Calculated properties

Calculations on Ti migration along the Σ5 (310)[001] symmetric tilt grain boundary in fcc Rh with RPBE (remark: the same calculation in r2SCAN missed its lab check; may depend on the cell's width) yield a sum of migration energy along [001] and any defect formation energy of 1.38 eV, a sum of migration energy along [1-30] and any defect formation energy of 1.44 eV, a change in diffusion activation energy from bulk to boundary (direction of lowest activation energy) of -2.08 eV and a difference between grain-boundary and bulk activation energies plus segregation energy (lowest-barrier direction) of -2.23 eV.
With r2SCAN with half a core hole, we obtain for an O atom (neighbours Ga at 1.83 Å (which has 4 O), Ga at 1.93 Å (4 O), Ga at 1.97 Å (4 O); 2.11 Å from the defect) at an O vacancy (charge +2; the missing O was bonded to 2 Ga and 1 Zn; nearest metals Ga at 1.8 Å, Zn at 2.5 Å, Ga at 2.6 Å, Ga at 2.7 Å and Ga at 3.4 Å) in amorphous oxide of Ga and Zn in the atomic ratio 1:1 (broadened by 1 eV, energy scale aligned to the experimental peak of ZnO) (remark: not checked against measurements; a learned potential made the glass; includes a lasting rearrangement of the glass) a maximum cross-section σ_max of the 1st of 2 O K-edge absorption peaks of 1.08 Mb and a σ_peak (O K-edge, 2nd of 2 peaks) of 1.17 Mb.
Calculations on Be on Ga's site next to S on O's site in beta-Ga2O3 in C2/m (in its lowest form at each charge) with DD-r2SCAN (remark: not checked against measurements) yield a V_rel (q = +1, E_F = VBM) of 1.7 Å3, a relaxation volume (charge state +1, electron reservoir at the CBM) of 8.8 Å3, a sensitivity of the defect formation energy to biaxial tensile strain in the (001) plane, charge state +1, electron chemical potential at the VBM of 88 meV/% and a dE_f/dε (uniaxial stress ∥ [100], tensile ε > 0, q = +1, E_F = E_VBM) of 73 meV/%.
With HSE06 on r2SCAN geometries, we obtain for an O atom (bonded to 1 Ga and 2 Zn; 2.45 Å from the defect) at an O vacancy with one H 2.0 Å away (charge -1; as H on metal; the missing O was bonded to 2 Ga and 2 Zn; the metals nearest to the vacant site are Ga at 1.5 Å, Zn at 1.6 Å, Ga at 2.0 Å, Zn at 2.7 Å and Zn at 2.8 Å) in amorphous oxide of Ga and Zn in the atomic ratio 2:1 (remark: such values missed their lab check; a learned potential made the glass; metals trap two of the electrons) an electric quadrupole coupling constant C_Q of the O-17 nucleus of 3.62 MHz.
Calculations on a C atom (in C2H6Al; bonded to 3 H and Al; one of 2 alike) of the adsorbed product of the step O-H* + AlMe3 → O-AlMe2* + CH4 on Si0.5Ge0.5(100), with OH on each dimer's Si and H on its Ge, on alternate sides of the row (coverage 0.82 per nm²) with r2SCAN on r2SCAN+rVV10 geometries (remark: one random arrangement of the alloy; the product may have lower forms) yield a ground-state Bader charge of C of -0.78 e, a net Bader charge of the core-ionized carbon atom, core-hole charge included of -1.39 e, a number of electrons gained by the adsorbate on core-hole formation from Bader analysis, which overestimates the charge transfer of 0.11 and a spread of the C 1s initial-state shifts across like atoms (highest minus lowest) of 0.13 eV.
With LAK on r2SCAN geometries, we obtain for an O atom (bonded to 3 Ga; 2.96 Å from the defect) at an O vacancy (charge 0; the missing O was bonded to 1 In and 2 Ga; nearest metals Ga at 1.8 Å, In at 1.8 Å, Ga at 2.8 Å, Ga at 3.3 Å and Zn at 3.3 Å) in amorphous In-Ga-Zn-O (In:Ga:Zn = 1:3:2) (remark: such values missed their lab check; a learned potential made the glass) an electric quadrupole coupling constant C_Q of the O-17 nucleus of 4.55 MHz.
Calculations on gaseous SnMe3(OSiH3) (name: trimethyl(siloxo)tin) with binary-encounter-Bethe (BEB) theory on G0W0 levels//ωB97X-D3(BJ) (remark: not checked against measurements) yield an electron energy E_max at peak ionization cross section of 70 eV.
Calculations on a Zn atom (bonded to 4 O; to 5 O without the defect; 2.59 Å from the defect) at an O vacancy (charge 0; the missing O was bonded to 2 In, 1 Ga and 1 Zn; nearest metals Ga at 1.4 Å, In at 2.0 Å, In at 2.2 Å, Zn at 2.6 Å and Ga at 3.2 Å) in amorphous In-Ga-Zn oxide (In:Ga:Zn = 3:1:1) with HSE06 on r2SCAN geometries (remark: such values missed their lab check; a learned potential made the glass; it may ionize in a larger cell) yield a ⁶⁷Zn C_Q of -28.9 MHz.
Calculations on N_O with added F near the a-SiO2/a-InGaZnO4 interface (a-InGaZnO4 side of interface 1, d = 6.5 Å) with r2SCAN (remark: one site in one model; one charge is only metastable; the glass itself may hold the carrier; includes a wider rearrangement of the stack; its depth differs with its charge; the same calculation in HSE06 missed its lab check) yield a thermodynamic transition level ε(+1/0) relative to the valence band maximum of amorphous InGaZnO4 of 1.80 eV.
With DD-r2SCAN, we obtain for the point defect Te_O in bixbyite In2O3 (spin-polarized, total moment 1 μB at charge state +3 and 0 μB at charge state +2, not the lowest-energy structure but a metastable one at charge state +2) (remark: it has rearranged away from the named sites; one charge is never the lowest (negative U)) a charge-state transition level (+3/+2) referenced to the VBM of 2.15 eV and a charge-state transition level (+3/+2) under the CBM of 1.37 eV.
With rev-vdW-DF2, we obtain for Rh in place of one Si atom 2.6 Å below the Si-terminated MnP-type RhSi(011) surface (axes b < a < c) (remark: this method missed its lab check on pure metals) an E_sub (Rh replacing Si, solid Rh and Si as references) of 3.17 eV and a solute segregation energy (zero at the corresponding site 4.2 Å deep, negative where this site is more stable) of -0.18 eV.
Calculations on the point defect B_i in tetragonal Al3Ru2 in No. 139 (P_B2H6 = P_H2 = 1 bar, solid solution only, compounds not considered) with r2SCAN+rVV10 on rescaled r2SCAN geometries (remark: not checked against measurements) yield a log₁₀ solubility of B (B/host atomic ratio) at 100 °C of -7.0.
With HSE06, we obtain for a Si dangling bond (backed by two N and one O) near the interface of Si4O5N2 on Si(001) (1.9 Å into the amorphous Si4O5N2 from interface 1, total charge +1, reaction: Si-H → bare Si + H on a nearby anion) (remark: one path at one site in one model; not checked against measurements) a relative energy of the final state, referenced to the neutral passivated site and a Si VBM hole of 2.55 eV.
Calculations on a bilayer of α-In2Se3-type In2Te3 (fourfold side down) on α-In2Se3-type In2Te3 (fourfold side up) in AcBbA BcCaB stacking (sites lettered from the bottom, anions in capitals) with rev-vdW-DF2 with spin-orbit coupling (remark: not checked against measurements; a layer's own planes slip at some shifts, so it may keep its form only by symmetry) yield a valence band edge E_v at the zone centre relative to the vacuum above the top surface of -5.465 eV, a VBM weight on layer 1 from the bottom of 1 %, a VBM weight on layer 2 from the bottom of 99 %, an E_C(Γ) − E_vac,top of -5.209 eV, a CBM weight on layer 1 from the bottom of 49 % and a CBM weight on layer 2 from the bottom of 51 %.
Calculations on Mg on Ga's site next to interstitial Li in zinc-blende GaAs in F-43m (charge 0, C2v symmetry, local vibrational mode: the highest of 6, shared by the defect's Mg and Li) with PBEsol at r2SCAN's lattice yield a harmonic vibrational frequency (64-site supercell, single k-point) of 386 cm^-1.
Calculations on cubic AlN in No. 216 (tensile loading in the [100] direction, uniaxial stress state) with r2SCAN yield an Al-N bond length (most elongated bond of this type) under a tensile strain of 0% of 1.891 Å, an Al-N bond length (most elongated bond of this type) under a tensile strain of 1% of 1.893 Å, an Al-N bond length (most elongated bond of this type) under a tensile strain of 2.5% of 1.897 Å, an Al-N bond length (most elongated bond of this type) under a tensile strain of 5% of 1.904 Å, an Al-N bond length (most elongated bond of this type) under a tensile strain of 7.5% of 1.912 Å and an Al-N bond length (most elongated bond of this type) under a tensile strain of 10% of 1.923 Å.